First-principles data

1. K2SnO2 (space group P2_12_12_1, No. 19): r²SCAN shifted to the HSE06 gap RI (long-wavelength limit) 1.90, optical dielectric constant 3.60, refractive index at 589 nm 2.00, Δn(λ → ∞) 0.072, refractive-index anisotropy at 589 nm 0.117, constringence 10
2. Si2(CN2)N2 (space group Aea2, No. 41): r²SCAN shifted to the HSE06 gap RI (long-wavelength limit) 1.83, optical dielectric constant 3.33, refractive index at 589 nm 1.86, Δn(λ → ∞) 0.442, refractive-index anisotropy at 589 nm 0.484, constringence 35
3. CsLiTcI6 (space group P312): r²SCAN+rVV10 shifted to the HSE06 gap RI (long-wavelength limit) 2.18, optical dielectric constant 4.75, refractive index at 589 nm 2.91, Δn(λ → ∞) 0.094, refractive-index anisotropy at 589 nm 0.814, direct absorption edge (α = 1 μm⁻¹) 2.04 eV
4. Pb4As2S6ICl (space group Pmn2_1, No. 31): r²SCAN shifted to the HSE06 gap + SOC RI (long-wavelength limit) 2.89, optical dielectric constant 8.37, refractive index at 589 nm 3.31, Δn(λ → ∞) 0.145, refractive-index anisotropy at 589 nm 0.281, direct absorption edge (α = 1 μm⁻¹) 2.25 eV
5. PdTeO4 (space group P2_1/c, No. 14): r²SCAN shifted to the HSE06 gap RI (long-wavelength limit) 2.80, optical dielectric constant 7.84, refractive index at 589 nm 3.21, Δn(λ → ∞) 0.206, refractive-index anisotropy at 589 nm 1.336, direct absorption edge (α = 1 μm⁻¹) 1.30 eV
6. K2NiF5 (space group P4/mmm): r²SCAN+U shifted to the HSE06 gap RI (long-wavelength limit) 1.49, optical dielectric constant 2.22, refractive index at 589 nm 1.51, Δn(λ → ∞) 0.067, refractive-index anisotropy at 589 nm 0.075, constringence 33
7. SrBeF4 (space group P21/c): r²SCAN shifted to the HSE06 gap RI (long-wavelength limit) 1.43, optical dielectric constant 2.05, refractive index at 589 nm 1.44, Δn(λ → ∞) 0.008, refractive-index anisotropy at 589 nm 0.008, constringence 130
8. CaGaIO6 (space group P-31c, No. 163): r²SCAN shifted to the HSE06 gap RI (long-wavelength limit) 1.81, optical dielectric constant 3.27, refractive index at 589 nm 1.83, Δn(λ → ∞) 0.046, refractive-index anisotropy at 589 nm 0.049, constringence 48
9. Se (space group C222_1, No. 20): r²SCAN+rVV10 shifted to the HSE06 gap RI (long-wavelength limit) 2.84, optical dielectric constant 8.08, refractive index at 589 nm 3.45, Δn(λ → ∞) 0.381, refractive-index anisotropy at 589 nm 0.697, direct absorption edge (α = 1 μm⁻¹) 2.27 eV; vs lab value: Se (amorphous): refractive index 2.45 (infrared, 1-5 um); Se (trigonal, P3121): size of the birefringence 1.04; Se (α-monoclinic, P21/c): electronic permittivity 6.1
10. LiTlSiF6 (space group P312): r²SCAN shifted to the HSE06 gap RI (long-wavelength limit) 1.50, optical dielectric constant 2.25, refractive index at 589 nm 1.52, Δn(λ → ∞) 0.001, refractive-index anisotropy at 589 nm 0.001, constringence 49
11. Nd2O2(O2) (space group C2/m, No. 12): r²SCAN shifted to the HSE06 gap RI (long-wavelength limit) 1.96, optical dielectric constant 3.83, refractive index at 589 nm 1.99, Δn(λ → ∞) 0.101, refractive-index anisotropy at 589 nm 0.109, constringence 43
12. KAg2Cd2F7 (space group Imm2, No. 44): r²SCAN shifted to the HSE06 gap RI (long-wavelength limit) 1.57, optical dielectric constant 2.46, refractive index at 589 nm 1.59, Δn(λ → ∞) 0.034, refractive-index anisotropy at 589 nm 0.043, constringence 34